| Crystal | Symmetry | System | Theory | Remark | Ionization potential [eV] |
|---|---|---|---|---|---|
| C22H20CuN4O6(001) surface | P-1 | outermost layer H (out of CH), subsurface O, H, CN (out of C2N), C, H, C, C (out of C2N), H, C (out of CH) and H, from the bulk band edges | DFT-HSE06 | - | 7.62 |
| Al4GaP5(010) surface | Imm2 | outermost layer AlP, subsurface AlP, AlP and AlP, from the bulk band edges | DFT-HSE06 | - | 6.07 |
| InHoBa2Se5(100) surface | Cmc21 | outermost layer a half layer of InHoBa2Se5, subsurface InHoBa2Se5, from the bulk band edges | DFT-HSE06 | 4f levels left out | 5.29 |
| ScYGeO5(11-2) surface | C2/c | outermost layer O, subsurface O and O, from the bulk band edges | DFT-HSE06 | - | 7.55 |
| SnHgAg2S4(101) surface | I-42m | outermost layer a half layer of Hg, subsurface S, from the bulk band edges | DFT-HSE06 | - | 6.03 |
| GaCd2AgTe4(101) surface | I-42m | outermost layer a half layer of Ag, subsurface Te, from the bulk band edges | DFT-HSE06 | - | 5.49 |
| ZnBa2Si2O7(110) surface | C2/c | outermost layer O, subsurface O and Si, from the bulk band edges | DFT-r2SCAN | - | 6.73 |
| CdCu2SiTeS3(111) surface | Cm | outermost layer Cu, subsurface S, from the bulk band edges | DFT-HSE06 | - | 5.81 |
| FeSi-type OsSi(111) surface | - | outermost layer a half layer of Os, subsurface Si, from the bulk band edges | DFT-r2SCAN | - | 5.18 |
| PtMgSr3O6(10-11) surface | R-3c | outermost layer O, subsurface SrMg, from the bulk band edges | DFT-r2SCAN | - | 4.05 |
| Sn4CaTe5(110) surface | I4/mmm | outermost layer Sn4CaTe5, subsurface Sn4CaTe5, from the bulk band edges | r2SCAN+rVV10 | - | 3.94 |
| Ga2Cu2Te3Se(110) surface | C2 | outermost layer Se, subsurface Ga, from the bulk band edges | r2SCAN+rVV10 | - | 5.02 |
| SnBa2(100) surface | Pnma | outermost layer Ba, subsurface Ba and 2 Sn, from the bulk band edges | DFT-HSE06 | - | 2.04 |
| anti-bixbyite Mg3N2(111) surface | - | outermost layer 3 Mg, subsurface 3 Mg and 6 Mg, from the bulk band edges | DFT-r2SCAN | - | 3.74 |
| AlIn7P8(110) surface | F-43m | outermost layer P, subsurface In4P2, from the bulk band edges | DFT-HSE06 | - | 5.63 |
| stibnite (Sb2S3) | - | (201) slab, outermost layer S, subsurface 2 Sb, from the bulk band edges | DFT-HSE06 | - | 5.76 |
| CuCrO2 | P63/mmc | (10-11) surface, ending in half a plane of O over half a plane of CuO, half a plane of Cr, half a plane of CuO, half a plane of O and Cr, from the bulk band edges | r2SCAN+U | - | 5.30 |
| Ba3OS2(10-11) surface | P-3m1 | outermost layer a half layer of O, subsurface Ba, from the bulk band edges | DFT-HSE06 | - | 4.66 |
| AgSb2F12(001) surface | P-1 | outermost layer F, subsurface F and SbF, from the bulk band edges | DFT-HSE06 | The electron affinity lies outside the usual range, so it may be wrong | 11.67 |
| Ca3SeS2(10-12) surface | P-3m1 | outermost layer Ca3SeS2, subsurface Ca3SeS2, from the bulk band edges | DFT-HSE06 | - | 5.19 |
| CaNbP2O8(001) surface | C2/m | outermost layer a half layer of Ca, subsurface O, from the bulk band edges | DFT-HSE06 | - | 3.80 |
| Ba9Ge4O(001) surface | I4/m | outermost layer Ba9Ge4O, subsurface Ba9Ge4O, from the bulk band edges | DFT-r2SCAN | - | 2.49 |
| AlCuTeSe(101) surface | I212121 | outermost layer Cu, subsurface Te, from the bulk band edges | DFT-HSE06 | - | 5.54 |
| InMg2AgSe4(001) surface | Cm | outermost layer Ag, subsurface Se, from the bulk band edges | r2SCAN+rVV10 | - | 4.74 |